Computed values

Within PET-OMat-S (machine-learned potential), PdPt2PTe (P21/m) is found to have a Hill shear modulus of 28.44 GPa, an isotropic Young's modulus in the Voigt–Reuss–Hill (VRH) scheme of 78.38 GPa, a polycrystalline Poisson's ratio ν (Hill average) of 0.378, a speed of sound (longitudinal, polycrystalline) of 3.514 km/s, a transverse acoustic velocity vT in polycrystalline form of 1.557 km/s and a Debye characteristic temperature from elastic data of 197.7 K.
Within PET-OMat-S (machine-learned potential), Y2MnCuSi4 (Amm2) is found to have a Hill shear modulus of 37.94 GPa, an isotropic Young's modulus in the Voigt–Reuss–Hill (VRH) scheme of 101.3 GPa, a polycrystalline Poisson's ratio ν (Hill average) of 0.335, a speed of sound (longitudinal, polycrystalline) of 5.542 km/s, a transverse acoustic velocity vT in polycrystalline form of 2.760 km/s and a Debye characteristic temperature from elastic data of 358.4 K.
Ba2BiVN4 (P4mm) was studied in PET-MAD-S 1.6 (machine-learned potential), where its Hill shear modulus equals 23.04 GPa, its isotropic Young's modulus in the Voigt–Reuss–Hill (VRH) scheme equals 63.71 GPa, its elastic tensor component C11 equals 150.9 GPa, its elastic tensor component C12 equals 94.23 GPa, its elastic tensor component C13 equals 62.27 GPa and its elastic tensor component C33 equals 103.4 GPa.
Within PET-OMat-S (machine-learned potential), LaPdIn2Si (I4mm) is found to have a Hill shear modulus of 37.88 GPa, an isotropic Young's modulus in the Voigt–Reuss–Hill (VRH) scheme of 97.95 GPa, an elastic tensor component C11 of 118.7 GPa, an elastic tensor component C12 of 50.44 GPa, an elastic tensor component C13 of 60.32 GPa and an elastic tensor component C33 of 132.9 GPa.